CoTiSi (P$\bar{6}$2m, no. 189)
functional: r²SCAN
near-Fermi-level density of states (DOS, window half-width ≈ 0.2 eV): 0.647 states/eV per atom

RuCo$_2$Si$_6$ (P$\bar{3}$m1, no. 164)
functional: GGA-PBE
E$_f$: -0.39 eV/atom

Ti4W3IrSi8 (Pm), at 12 GPa
functional: rSCAN
remark: doubtful: it relaxed to a cell whose proportions differ from the given one's by over 8%
atomic volume: 13.5 Å3/atom

Ga3Al4As7 (R3m), R3m order with 29% unlike pairs
functional: WC
remark: doubtful: it includes the strain energy of another functional's geometry
E$_f$: -0.38 eV/atom